[RPBE] asymmetric Σ3 (22-1)/(001) tilt boundary about [1-10] in face-centred cubic gold (remark: not checked against measurements): W_sep (work of separation) = 0.96 J/m2
[r2SCAN] Σ73 (981)[-111] symmetric tilt grain boundary in fcc Ir (remark: not checked against measurements; a lower structure may exist): W_sep (work of separation) = 4.82 J/m2
[r2SCAN] Σ3 (55-1)//(117) asymmetric [1-10] tilt boundary of a rock-salt HfN bicrystal (remark: not checked against measurements; the cut leaves faces that lie above the crystal's plain ones): W_sep (work of separation) = 3.71 J/m2
[RPBE] the Σ41 (910)[001] symmetric tilt grain boundary in fcc Al (remark: not checked against measurements; the work of separation may be too high; may not be converged; may depend on the cell's size): W_sep (work of separation) = 1.38 J/m2
[r2SCAN] hcp Ru(0001) / 7 F atoms nm⁻² / hcp Ru(0001), stack order bottom → top, close-packed rows ∥ (remark: this method missed its lab check; an idealized interface): work of separation at the weakest cut = 2.79 J/m2
[RPBE] (11-28) twin boundary in TaN of WC structure type (remark: not checked against measurements): W_sep (work of separation) = 3.47 J/m2
[r2SCAN] interface between two C11b MoSi2(110) slabs with an interlayer of 7.1 N atoms per nm², stack order bottom → top, close-packed rows ∥ (remark: this method missed its lab check; an idealized interface): work of separation at the weakest cut = 2.74 J/m2
[RPBE] the Σ29 (423)[11-2] symmetric tilt grain boundary in CsCl-type NiAl (remark: not checked against measurements): W_sep (work of separation) = 2.50 J/m2
[RPBE] hcp Os (11-21)[1-100] symmetric tilt grain boundary (remark: not checked against measurements): W_sep (work of separation) = 6.25 J/m2
[PBEsol] Σ59 (553)[1-10] symmetric tilt grain boundary in CsCl-type IrAl (remark: not checked against measurements): W_sep (work of separation) = 3.62 J/m2
[PBEsol] the Σ29 (423)[11-2] symmetric tilt grain boundary in rock-salt MgO (remark: not checked against measurements): W_sep (work of separation) = 2.58 J/m2
[PBEsol] Σ51 (551)[1-10] symmetric tilt grain boundary in rock-salt ZrN (remark: not checked against measurements): W_sep (work of separation) = 3.77 J/m2